Computed values

Crystal & Space group & Case & Functional & Remark & M_tot per cell [μB] & Highest spin moment of any atom [μB] \\
\hline
paraelectric SbSI & - & Si atom occupying a Sb lattice site, 1 out of 8 & r2SCAN+rVV10 & - & 1 & 0.264 \\
BiSb3Se3Te3 & Cm & Br substituting for Se (next to 6 Sb), 1 in 9 & PBEsol+D3 & doubtful & 0.018 & 0.001 \\
A-type Y2O3 & P-3m1 & neutral Y interstitial, 30-atom cell & PBEsol & doubtful & 0.121 & 0.015 \\
SbI₃Cl₈ & P1̄ & Se atom occupying a Cl lattice site (site 2 of 4), 1 out of 24 & PBE+D3(BJ) & - & 1 & 0.374 \\
ordered W₀.₅Mo₀.₅S₁.₅Te₀.₅ & P3m1 & neutral S monovacancy (site 6 of 6), 48-atom supercell & PBE+D3(BJ) & doubtful & 0.277 & 0.079 \\
Cd₄Hg₂SSe₅ & P3m1 & neutral Cd monovacancy (site 4 of 4), 36-atom supercell & PBE & doubtful & 0.420 & 0.047 \\
eitelite Na₂MgC₂O₆ & - & N atom occupying an O lattice site, 1 out of 24 & PBE & - & 1 & 0.342 \\
BN & P6̄m2 & neutral N monovacancy (site 1 of 2), 48-atom supercell & rVV10 & - & 1 & 0.048 \\